Computed values

## Co₂MoTi₃SiGe₂ (Pm)
GGA-PBEsol results
density of states within about 0.4 eV of the Fermi energy: 0.602 states/eV per atom

## TiSc₅As₆ (C2/m), Asᵢ× center, 36-atom host supercell
r2SCAN+SOC results
density of states within about 0.4 eV of the Fermi energy: 0.344 states/eV per atom

## HfZr3TiN5 (I4mm), F substituting for N (next to 4 Hf and 2 Zr), 1 in 25
BEEF-vdW results
density of states within about 0.4 eV of the Fermi energy: 0.396 states/eV per atom

## Mg₂BaGe₂ (I4/mmm)
optB88-vdW results
density of states within about 0.4 eV of the Fermi energy: 0.340 states/eV per atom

## AlAg₂ (P-62m), Al_Ag× center (12-fold site), 27-atom host supercell
GGA-PBEsol results
remark: doubtful
density of states within about 0.4 eV of the Fermi energy: 0.292 states/eV per atom

## niobium gallium carbide (R-3m), V_Nb× center, 28-atom host supercell
r2SCAN+rVV10 results
density of states within about 0.4 eV of the Fermi energy: 0.393 states/eV per atom

## RhFe₂Zr₃ (P4/mmm)
v2-sregTM results
density of states within about 0.4 eV of the Fermi energy: 0.658 states/eV per atom
spin polarization near EF: 28.84 %
largest atomic spin magnetic moment: 1.076 Bohr magnetons

## CrSb₃S₈ (R-3m)
HSE06 hybrid DFT results
density of states within about 0.4 eV of the Fermi energy: 0.246 states/eV per atom
spin polarization near EF: -18.24 %
largest atomic spin magnetic moment: 2.784 Bohr magnetons

## Zn₁₀Cu₂Mg (P-1)
DFT-LDA results
density of states within about 0.4 eV of the Fermi energy: 0.306 states/eV per atom

## AlIn₂Zr (I4/mmm)
r2SCAN meta-GGA results
density of states within about 0.4 eV of the Fermi energy: 0.324 states/eV per atom

## SrIn6Ga2 (P4/mmm)
vdW-DF2 results
density of states within about 0.4 eV of the Fermi energy: 0.448 states/eV per atom

## BiSn₄In₁₀ (I4/m)
BLYP results
remark: doubtful: it relaxed to a cell whose proportions differ from the given one's by over 8%
density of states within about 0.4 eV of the Fermi energy: 0.480 states/eV per atom